Simulation summary

1T-tantalum disulfide, Ta-site Ge (Ge_Ta), on 1 of 9 sublattice sites by HSE06+D3(BJ) → density of states within about 0.4 eV of the Fermi level 0.293 states/eV per atom